PET-OMAD-S (machine-learned potential) run on orthorhombic TiVMo in Imma finished: elastic Debye temperature θD = 351.6 K
PET-MAD-S 1.6 (machine-learned potential) run on Ba2Ag2BiAs in P-6m2, 1 + 1 superlattice finished: elastic Debye temperature θD = 203.3 K
MS2 run on tetragonal ordered AlSb₀.₅As₀.₅ in P4̄m2, superlattice with 1/1 periodicity finished: elastic Debye temperature θD = 342.6 K
MACE-MPA-0 (machine-learned potential) run on tetragonal W₆ReMo in P4̄m2, superlattice with 1/1 periodicity finished: elastic Debye temperature θD = 297.8 K
MACE-MPA-0 (machine-learned potential) run on orthorhombic SnPbSi₂CGe₃ in Pmm2, superlattice with 1/1 periodicity finished: elastic Debye temperature θD = 159.4 K
MACE-MPA-0 (machine-learned potential) run on tetragonal PdFe₂ in I4/mmm finished: elastic Debye temperature θD = 333.6 K
PBEsol+D3 run on SiGeC6 in P-4m2, 1 + 1 superlattice finished: elastic Debye temperature θD = 1222 K
PET-OMat-S (machine-learned potential) run on orthorhombic SrPdPt in Imma, superlattice with 1/1 periodicity finished: elastic Debye temperature θD = 234.6 K